First-principles data

Crystal	Theory	Smallest bond length between C of the adsorbate and Ir of the surface [angstrom]	Longest intra-adsorbate C-C bond length [angstrom]	Intra-adsorbate C–H bond length [angstrom]
CCHCHCHCC adsorbed on Ir(111)	rev-vdW-DF2	1.99	1.42	1.09